CaPtP (Pmc21, No. 26), (110) surface plane, 11.5 Å film by HISS (remark: doubtful: it includes the strain energy of another functional's geometry) → E_surf 1.5 J/m2
T-YNbO4, (001) surface plane, 10.9 Å film by r2SCAN+D3(BJ) → E_surf 1.2 J/m2
Mg2SSe (Pmmn, No. 59), (010) surface plane, 21.3 Å film by DFT-PBEsol → E_surf 0.4 J/m2
Zn3SSeTe (Imm2), (100) surface, 8.1 Å film by DFT (LDA) (remark: doubtful: it includes the strain energy of another functional's geometry) → E_surf 0.5 J/m2
Mg4ZnSn3 (P4/mmm, No. 123), (110) surface plane, 11.3 Å film by DFT-r2SCAN → E_surf 0.6 J/m2
W5As4 (I4/m, No. 87), (110) surface plane, 13.6 Å film by optPBE-vdW (remark: doubtful: it includes the strain energy of another functional's geometry) → E_surf 1.1 J/m2
Hg2ZnSTe2 (P3m1, No. 156), (11-20) surface plane, 4.4 Å film by PET-MAD-S 1.6 (machine-learned potential) → E_surf 0.2 J/m2
ZrTi4Ir (C2/m, No. 12), (100) surface plane, 16.1 Å film by DFT-HSE06 (remark: doubtful: it includes the strain energy of another functional's geometry) → E_surf 2.4 J/m2
SrCaNI (R-3m, No. 166), (11-20) surface plane, 5.8 Å film by HISS (remark: doubtful: it includes the strain energy of another functional's geometry) → E_surf 0.7 J/m2
CuPS (Pnma, No. 62), (010) surface plane, 5.3 Å film by DFT (LDA) (remark: doubtful: it includes the strain energy of another functional's geometry) → E_surf 0.6 J/m2
GaAl3BAs5 (Imm2, No. 44), (010) surface plane, 7.7 Å film by rMS-RPBEl (remark: doubtful: it includes the strain energy of another functional's geometry) → E_surf 0.6 J/m2
SbP5 (P21/m), (001) surface, 5.4 Å film by DFT-PBEsol → E_surf 0.4 J/m2
RhPt2Zn (R-3m), (11-20) surface, 9.6 Å film by DFT-PBEsol → E_surf 2.2 J/m2
Sc2Ni2Si (C2/c, No. 15), (010) surface plane, 10.0 Å film by DFT-r2SCAN → E_surf 1.8 J/m2
ScCo4Sn2Ge4 (I-42m, No. 121), (001) surface plane, 12.4 Å film by r2SCAN+rVV10 → E_surf 1.6 J/m2
FeCo3Ni2 (P3m1, No. 156), (11-20) surface plane, 3.7 Å film by EAM (force field) → E_surf 2.2 J/m2
Sr2SiO4 (Fddd, No. 70), (010) surface plane, 5.1 Å film by r2SCAN+D3(BJ)-ATM → E_surf 0.8 J/m2
Mg2Cd3Te5 (Imm2, No. 44), (100) surface plane, 9.2 Å film by DFT (LDA) (remark: doubtful: it includes the strain energy of another functional's geometry) → E_surf 0.4 J/m2
BaYIn2 (P4/mmm, No. 123), (110) surface plane, 13.8 Å film by r2SCAN+SOC → E_surf 0.7 J/m2
RbCoBiCl6 (P312), (11-20) surface, 13.4 Å film by DFT-PBEsol (remark: doubtful: the cell isn't fully relaxed) → E_surf 0.1 J/m2
Rb2PdH2 (I4/mmm, No. 139), (001) surface plane, 6.3 Å film by MACE-MPA-0 (machine-learned potential) → E_surf 0.1 J/m2
PbGe2F6 (C2/m, No. 12), (010) surface plane, 10.4 Å film by DFT (LDA) (remark: doubtful: it includes the strain energy of another functional's geometry) → E_surf 0.1 J/m2
Mn2Ge (I4/mmm, No. 139), (001) surface plane, 6.1 Å film by DFT-PBEsol → E_surf 1.1 J/m2
Hf3Mo2Pd (Cmmm, No. 65), (010) surface plane, 13.7 Å film by TM (remark: doubtful: it includes the strain energy of another functional's geometry) → E_surf 2.9 J/m2